[evGW0@r2SCAN] LiNbO3-type magnesium titanate (R3c): calculated minimum direct band gap = 6.269 eV [observed: MgTiO3 (geikielite, R-3): band gap = 3.7 eV]
[PBEsol] Zr2VZn (P4/mmm): wavenumber of the lowest-lying optical phonon at the Brillouin zone centre (negative if imaginary) = 126.9 cm-1
[r2SCAN] NbRu3Si4 (R3): cell volume per atom = 13.7 Å3/atom
[GFN1-xTB (tight binding)] ordered Si0.5Sn0.5 (Cm), under an applied pressure of 3 GPa (remark: without LO-TO splitting): highest optical phonon frequency at Γ = 511 cm-1
[r2SCAN] AuGeAs2 (C2/m): wavenumber of the lowest-lying optical phonon at the Brillouin zone centre (negative if imaginary) = 47.49 cm-1
[MACE-MPA-0 (machine-learned potential)] Hf3TiIn (Imm2), +2% uniaxial deformation along [100]: wavenumber of the lowest-lying optical phonon at the Brillouin zone centre (negative if imaginary) = 53.98 cm-1
[PBEsol] AgInSn2 (P4/mmm), applied [100]–[001] shear of +6.75% (remark: without LO-TO splitting): highest optical phonon frequency at Γ = 119 cm-1
[PET-MAD-S 1.6 (machine-learned potential)] Mg3Cd2HgTe6 (P3m1): stiffness matrix element C44 = 11.48 GPa, Poisson's ratio (Hill) = 0.336, speed of sound (longitudinal, polycrystalline) = 3.301 km/s, transverse wave speed c_T in a polycrystalline solid = 1.640 km/s, elastic Debye temperature θ_D = 168.1 K